Calculations on outward diffusion of N at the Cu(100) surface (the most weakly bound atom of an adsorbed layer of 5.1 N atoms/nm² (3 per cell), with the others left on the surface, from its most stable site 2.15 to 4.3 Å deep to that up to 2.15 Å deep) with r2SCAN+rVV10 + harmonic transition-state theory on rescaled rev-vdW-DF2 geometries and vibrations (remark: not checked against measurements) yield a rate constant at 200 °C expressed as log₁₀(k/s⁻¹) of 2.0, a rate constant at 300 °C expressed as log₁₀(k/s⁻¹) of 3.9 and a rate constant at 400 °C expressed as log₁₀(k/s⁻¹) of 5.3.